Computed values

Q: What does PBEsol give for the orthorhombic NiGe (001) surface in #62 (11.5 Å film)?
A: The surface energy is 1.7 J/m².